r2SCAN+rVV10 predicts that C8H15ClFNO4 [P-1, No. 2] has an electron effective mass along b of 5.7 m_e.